DFT results

Within DFT (r2SCAN), crystalline Si3Ge (P-4m2) with 1.9×10²⁰ cm⁻³ of C impurities at 0.521% Si-site occupancy (ordered alloy, neutral-dopant supercell, site adjacent to 4 Si atoms, cell held at the pristine r2SCAN lattice, -42m point symmetry at the site, spin-orbit coupling omitted) (remark: not checked against measurements; another form is close in energy, and other methods may prefer it) is found to have a conduction valley energy at k = 0.33·Z (from Γ) relative to the CBM in the undoped host of 0.189 eV and a Δ energy of the conduction valley 0.33 of the way from Γ to Z above the CBM, doped vs. undoped of 0.011 eV. Within HSE06 on r2SCAN geometries, Si3Ge (P-4m2) with In on 3.12% of the Ge sites (3.8×10²⁰ cm⁻³) (ordered alloy, periodic array of neutral dopants, at the undoped r2SCAN lattice, no spin-orbit coupling) (remark: not checked against measurements) is found to have a conduction valley energy at k = 0.33·Z (from Γ) relative to the CBM in the undoped host of 0.180 eV and a Δ energy of the conduction valley 0.33 of the way from Γ to Z above the CBM, doped vs. undoped of 0.000 eV.